First-principles data

Task: estimate the r²SCAN result for In5Cu3Ni2 in Cm.
Answer: average distance between In and its 10 nearest neighbours 2.845 Å

Q: What does r²SCAN give for In3CdGa2Zr10 in Fmm2?
A: The average distance between In and its 10 nearest neighbours is 3.085 Å.